{"formula": "Ni1 Rh2", "sg": "Immm, orthorhombic", "xc": "MACE-MPA-0 (machine-learned potential)", "remark": "without LO-TO splitting", "top zone-centre optical mode [cm⁻¹]": 189}
{"formula": "Br5 Cl1 Cs2 Ge1", "sg": "I4mm, tetragonal", "xc": "hybrid DFT (HSE06)", "remark": "without LO-TO splitting", "top zone-centre optical mode [cm⁻¹]": 283}